Computed values

Within r2SCAN, AlZn (R-3m, rhombohedral) is found to have an electrical resistivity due to phonon scattering at room temperature in the direction of highest conductivity (r²SCAN plus any spin-orbit coupling correction) of 3.76 micro-ohm cm. LuPrSe3 (Cmcm, orthorhombic) was studied in Boltzmann equation in r²SCAN, where its proportion of κL due to wave-like phonon tunnelling at room temperature (Boltzmann equation, r2SCAN) equals 6.00 %, its lattice thermal conductivity anisotropy ratio κ_max/κ_min at room temperature (BTE, r2SCAN) equals 1.81, its κ_lat along the lowest-conductivity axis (T = 300 K, r²SCAN) equals 1.63 W m-1 K-1, its mean fractional phonon linewidth at room temperature from r²SCAN Boltzmann transport calculations equals 1.73 % and its isotropic average of the lattice thermal conductivity tensor at room temperature (Boltzmann transport, r2SCAN meta-GGA) equals 2.08 W m-1 K-1. CuRb4Si2O7 (P-1, triclinic) was studied in r²SCAN+U, where its ρ_calc equals 3.68 g/cm^3 and its formation energy ΔEcp relative to the most competing phases equals -2 meV per atom. Within HSE06, stannite GaZn2CuSe4 (I-42m, tetragonal) is found to have a calculated bandgap energy of 1.86 eV. the (110) Zn3CoSc4 surface (P4/mmm, tetragonal) was studied in r2SCAN, where its surface energy γ equals 1.52 J/m2. stannite Cu2ZnSiTe4 (I-42m) was studied in r²SCAN's bands fitted to HSE06's (with spin-orbit coupling), where its E_CBM − E_VBM of the bands used (HSE06+SOC) equals 0.83 eV. Within PBEsol, with the gap widened to HSE06's, ottemannite Sn2S3 (Pnma) is found to have a high-frequency dielectric constant with the band gap corrected to the HSE06 value of 8.9 and a total (electronic + ionic) dielectric constant with the gap shifted to that of HSE06 of 20.7. Within r2SCAN, the (100) surface of Mg2SiO4 (Fd-3m) is found to have an ionisation energy of 7.74 eV. ReIn6O12 (R-3, rhombohedral) (gap: own, wavelength: 248, period: 100, width: 30, height: 150) was studied in Meep, on r²SCAN with the gap of VASP's r²SCAN, where its polarization extinction ratio (PER) of the wire grid at 248 nm equals 9.7 dB and its wire-grid transmittance T at λ = 248 nm equals 59 %. ordered CdSe0.2S0.8 (P2_1, monoclinic) was studied in G0W0 from r²SCAN (with r²SCAN's spin-orbit coupling added), where its calculated G0W0+SOC direct band gap equals 2.25 eV and its calculated difference between the direct and fundamental band gaps (G0W0+SOC) equals 0.00 eV. Within r2SCAN, La3AuO (Pnma) is found to have a calculated bandgap energy of 0.00 eV. Within r2SCAN, V3Mo2Ru (Cmmm) is found to have a formation energy from the elements of -0.26 eV/atom.